DFT results

low-density a-InGaZnO4 (ρ = 4.75 g/cm³), Ga atom (neighbours O at 1.83, 1.85 and 1.85 Å; H at 1.71 Å; nearest metal In at 2.95 Å; 1.71 Å from the defect) at an O vacancy holding one H (charge +1; as H on metal; the missing O was bonded to 2 In, 1 Ga and 1 Zn; nearest metals Ga at 2.0 Å, In at 2.0 Å, In at 2.5 Å, Zn at 2.8 Å and Zn at 3.5 Å) | r2SCAN meta-GGA (remark: such values missed their lab check; a learned potential made the glass) | ⁷¹Ga QCC (C_Q): 16.8 MHz | quadrupolar asymmetry parameter η_Q: 0.32